DFT results

optB88-vdW//rev-vdW-DF2 run on reaction O3* → O2* + O* on Ru(10-15) precovered with 1.2 DMPD per nm², 1.69 nm² cell, dmpd: 2,4-dimethylpentadienyl (remark: not checked against measurements; an adsorbed state may be short-lived; it may split as it lands) finished: energy change of the surface reaction, each species adsorbed on its own = -3.37 eV